## C8H10Se4 (P2_1)
LDA results
remark: doubtful: it includes the strain energy of another functional's geometry
formation energy: 0.02 eV per atom